Within LDA, SrAgAuSnS4 in C2 is found to have a reciprocal of the direction-averaged inverse hole effective mass of 0.445 m₀.
BaSr₂Bi₂ in P3̄m1 was studied in PBEsol, where its reciprocal of the direction-averaged inverse hole effective mass equals 0.148 m₀, its isotropic shear modulus μ (Hill approximation) equals 12.92 GPa, its VRH Young's modulus equals 33.31 GPa, its C11 equals 51.94 GPa, its C12 equals 20.80 GPa and its C13 equals 22.21 GPa.
Within r2SCAN, FrNa₂SbS₄ in I4̄2m is found to have a reciprocal of the direction-averaged inverse hole effective mass of 1.516 m₀.
Be2Zn2Te3S in Cm was studied in HSE06, where its reciprocal of the direction-averaged inverse hole effective mass equals 0.284 m₀.